zinc oxide (ZnO), iridium substituting for zinc (Ir_Zn), charge +2, spin 1/2, about Cs symmetry, nucleus: Zn with 4 O at 1.94 to 2.01 Å, 3.5 Å from the atom with the most spin, mean of 2 alike
functional: HSE06
remark: sensitive to the k-mesh; the isotropic part lacks core polarization
isotropic ⁶⁷Zn hyperfine coupling a: 10.3 MHz
axial ⁶⁷Zn hyperfine coupling b (A∥ = a + 2b): 1.60 MHz